Simulation summary

formula, symmetry, theory, incompressibility [GPa]
Sn1 Ti2 V1, P4/mmm, PBEsol, 135
InAl2GaSb4, I-4, PET-OMAD-S+D3(BJ) (machine-learned potential), 53
Co8 Pd1, I4/mmm, PBEsol, 232
Ca1 Sb2 Sr2, P-3m1, LDA, 37
SrAg2GaGe, Imm2, PET-OMat-S (machine-learned potential), 53
Pb2Ge3C, Cm, PET-OMAD-S (machine-learned potential), 57
Ga1 N4 Sc1 Y2, Cmmm, PBEsol, 174
TiNb2Mo3, Amm2, PBEsol, 212